formula; space group; case; functional; calculated minimum direct band gap [eV]
CuZn2ScSe4; I-42m; -3% biaxial strain in the (001) plane; DFT (r2SCAN); 1.911